First-principles data

We ran r2SCAN on hexagonal MnNiGa (10-13) in P6_3/mmc and found that its surface energy is 1.61 J m-2.
When Fe2CoSb3 in P6_3/mmc is calculated with r2SCAN, the bulk modulus B_0 is 90 GPa.
We ran r2SCAN+rVV10 on SrCu2F6 in P21/c and found that its largest atomic magnetic moment is 0.76 μ_B, its saturation magnetization is 0.10 T and its magnetic energy difference ΔE = E_other − E_FM (lowest-energy other order) is -17 meV per magnetic atom.
When ScGe3As5 in P3m1 is calculated with r2SCAN+rVV10, the formation energy per atom is -0.31 eV per atom.
When Zr3TaW2TcNiC4 (110) in P4mm (ISPIN = 1) is calculated with PBEsol, the surface energy is 2.10 J m-2.
We ran r2SCAN on Pt4Au5P in C2/m and found that its crystallographic density D_x is 18.09 g/cm³, its energy above the convex hull of competing phases is 16 meV atom⁻¹, its cohesive energy is 4.46 eV per atom and its D(E_F) is 0.36 per eV per atom.
When TaCo2As3 in Pnma is calculated with r2SCAN+rVV10, the mean atomic volume is 15.7 Å3/atom.
We ran r2SCAN+rVV10 on Co2Al2S5 in P2/c and found that its crystallographic density D_x is 3.32 g/cm³, its energy above the convex hull of competing phases is 123 meV atom⁻¹, its cohesive energy is 4.46 eV per atom and its D(E_F) is 0.06 per eV per atom.